HSE06 run on BaTi12Se16 [#2] finished: calculated energy band gap = 0.54 eV
r2SCAN run on Sr6MgAu [Amm2] finished: transport spin polarization = -25 %
r2SCAN run on Zr3RhPtAuZn3 [#174] finished: principal EFG component Vzz at the Pt site = 35.7 ×10²¹ V/m², quadrupole asymmetry parameter for platinum = 0.00, principal EFG component Vzz at the Au site = 20.0 ×10²¹ V/m², quadrupole asymmetry parameter for gold = 0.00, unsigned quadrupole coupling constant (QCC) of Au = 264 MHz, highest Au NQR frequency = 132 MHz
r2SCAN run on Sc3AgAu2 [#123] finished: principal EFG component Vzz at the Au site = -3.03 ×10²¹ V/m², quadrupole asymmetry parameter for gold = 0.00, unsigned quadrupole coupling constant (QCC) of Au = 40.1 MHz, highest Au NQR frequency = 20.0 MHz
r²SCAN+SOC run on Ba2MgSbAs [Cmc21] (remark: The undoped crystal's own electrons and holes change the coefficient by 10 μV/K or more up to 10¹⁸ per cm³ at 900 K, and the second set's often at heavier doping and lower temperature too. Those values hang on the gap, and on giving electrons and holes the same relaxation time. r2SCAN usually makes a gap too narrow. HSE06 gives these bands a gap of 1.24 eV) finished: intrinsic Seebeck coefficient along the b axis at 900 K = -4 μV/K, Seebeck coefficient Sc of the undoped material at 600 K = -165 μV/K, Seebeck coefficient Sc of the undoped material at 900 K = -153 μV/K
r2SCAN run on La5Ru2Pt2 [#64] finished: principal EFG component Vzz at the Pt site = -7.33 ×10²¹ V/m², quadrupole asymmetry parameter for platinum = 0.16
r2SCAN run on La2Pt2Al [#15] finished: principal EFG component Vzz at the Pt site = 39.2 ×10²¹ V/m², quadrupole asymmetry parameter for platinum = 0.13
r²SCAN+SOC run on Mg3MnNi8 [R3m] finished: orbital moment of Mn for c-axis magnetisation = 0.013 μ_B, orbital magnetic moment of manganese with spins along the a axis = 0.013 μ_B
r2SCAN run on LaCu3Ni4O12 [#204] finished: spin stiffness D = 375 meV Å², magnetic exchange stiffness (Aex) = 3.1 pJ/m
r2SCAN run on CsNaOsO4 [#82] finished: principal EFG component Vzz at the Os site = 19.7 ×10²¹ V/m², quadrupole asymmetry parameter for osmium = 0.00, unsigned quadrupole coupling constant (QCC) of Os = 409 MHz, highest Os NQR frequency = 205 MHz
r2SCAN run on Sc4Mg5Zr4 [#87] finished: Weiss temperature = 290 K
r²SCAN+rVV10 run on Ag2SnTe3 [#36] finished: rms displacement u_rms of Te along [100] at T = 298 K = 0.153 Å, u_rms(Te) along b at 298 K = 0.154 Å, 298 K rms displacement ⟨u_c²⟩^(1/2) of tellurium atoms = 0.153 Å
r²SCAN+SOC run on LaCoSi2 [#63] finished: orbital moment of Co with magnetisation in the [0.69 1 −0.80] direction = 0.043 μ_B, orbital moment of Co with magnetisation in the [1 −0.07 −0.56] direction = 0.038 μ_B
r²SCAN+SOC run on ZrFe6Ge4 [#166] finished: orbital moment of Fe for c-axis magnetisation = 0.063 μ_B, orbital magnetic moment of iron with spins along the a axis = 0.063 μ_B
GW (G0W0 from r²SCAN) run on La2O2Se [#164] finished: calculated energy band gap = 3.82 eV
a dielectric-dependent hybrid+SOC run on KNbO3/BaTiO3 on SrTiO3(001) (remark: the hole barrier from the first layer into the second missed its lab check) finished: VBO (KNbO3 − BaTiO3) = -0.230 eV
r2SCAN run on Y2Ir6B [#225], 193Ir Mössbauer effect finished: quadrupole splitting ΔEQ of Ir = -1.49 mm/s, principal EFG component Vzz at the Ir site = -9.67 ×10²¹ V/m², quadrupole asymmetry parameter for iridium = 0.00
r2SCAN run on Ba4PtGa4 [#137] finished: principal EFG component Vzz at the Pt site = -45.9 ×10²¹ V/m², quadrupole asymmetry parameter for platinum = 0.00
r2SCAN run on Mg3Rh2Au [P4/mmm], 197Au Mössbauer spectrum finished: quadrupole splitting ΔEQ of Au = -2.38 mm/s, principal EFG component Vzz at the Au site = -22.4 ×10²¹ V/m², quadrupole asymmetry parameter for gold = 0.00
HSE06+SOC run on CdC2H3PO3·H2O [#31], n-type conduction finished: thermopower S with 1e+19 carriers/cm³ at 300 K = -344 μV/K, thermopower S with 1e+20 carriers/cm³ at 300 K = -162 μV/K
r²SCAN with HSE06 band edges run on BeSnP2 [I-42d], interstitial Sn, in the growth that favours it most (remark: further charges may be stable) finished: formation energy for EF in the middle of the band gap = 4.40 eV
r2SCAN run on CsFe2S3 [#63], Fe 2p XPS peak, reference: LaFePO, in space group 129 finished: binding energy with respect to the top of the valence band = 707.81 eV, core-electron binding energy shift (ΔCEBE) = 1.01 eV, final-state contribution to the CLS = 0.50 eV
r²SCAN+U+rVV10 run on TlFe2AuCl8 [#2] finished: me* = 35.00 m₀
r2SCAN run on Sc2Co2Si [#71] finished: mean spins by Hirshfeld partitioning (Co) = 0.90 μB